DFT results

* BaMgSi (space group #62): r2SCAN meta-GGA electrons per atom (filled shells, Ba 5p) 6.0, band centre from the valence band top (filled shells, Ba 5p) -13.80 eV, electrons per atom (filled shells, Si 3p) 4.4, band centre from the valence band top (filled shells, Si 3p) -1.53 eV
* Bi6SiTe10 (space group #166): r²SCAN+rVV10 electrons per atom (filled shells, Bi 6s) 2.0, band centre from the valence band top (filled shells, Bi 6s) -10.93 eV, electrons per atom (filled shells, Bi 6p) 2.6, electrons per atom (filled shells, Si 3p) 2.2, electrons per atom (filled shells, Te 5s) 1.9, band centre from the valence band top (filled shells, Te 5s) -10.89 eV
* RbNaSnF6 (space group P-31c): r2SCAN meta-GGA electrons per atom (filled shells, Rb 4p) 6.0, band centre from the valence band top (filled shells, Rb 4p) -5.86 eV, electrons per atom (filled shells, Sn 5s) 0.5, band centre from the valence band top (filled shells, Sn 5s) -4.57 eV, electrons per atom (filled shells, Sn 5p) 0.7, band centre from the valence band top (filled shells, Sn 5p) -2.36 eV
* Co2NiGa4 (space group I4/mmm): r2SCAN meta-GGA electrons per atom (filled shells, Ga 4p) 2.3, band centre from the Fermi level (filled shells, Ga 4p) -4.46 eV
* CaZnGe (space group P63/mmc): r2SCAN meta-GGA electrons per atom (filled shells, Zn 3d) 10, band centre from the Fermi level (filled shells, Zn 3d) -7.58 eV, electrons per atom (filled shells, Ge 4s) 1.7, band centre from the Fermi level (filled shells, Ge 4s) -8.53 eV, electrons per atom (filled shells, Ge 4p) 4.3, band centre from the Fermi level (filled shells, Ge 4p) -2.20 eV
* Mn4Ni8Ga3Ge (space group #166): r2SCAN meta-GGA electrons per atom (filled shells, Ga 4p) 2.9, band centre from the Fermi level (filled shells, Ga 4p) -4.12 eV, electrons per atom (filled shells, Ge 4s) 1.5, band centre from the Fermi level (filled shells, Ge 4s) -10.08 eV, electrons per atom (filled shells, Ge 4p) 3.4, band centre from the Fermi level (filled shells, Ge 4p) -4.68 eV
* La3Rh4Ga4 (space group #217): r2SCAN meta-GGA electrons per atom (filled shells, La 5d) 2.1, band centre from the Fermi level (filled shells, La 5d) -2.29 eV, electrons per atom (filled shells, La 4f) 0.2, band centre from the Fermi level (filled shells, La 4f) -1.54 eV, electrons per atom (filled shells, Rh 4d) 8.3, band centre from the Fermi level (filled shells, Rh 4d) -2.55 eV
* TiTcFeSb (space group #216): r2SCAN meta-GGA electrons per atom (filled shells, Ti 3d) 2.9, band centre from the valence band top (filled shells, Ti 3d) -2.52 eV, electrons per atom (filled shells, Tc 4d) 6.6, band centre from the valence band top (filled shells, Tc 4d) -2.57 eV, electrons per atom (filled shells, Fe 3d) 7.1, band centre from the valence band top (filled shells, Fe 3d) -1.81 eV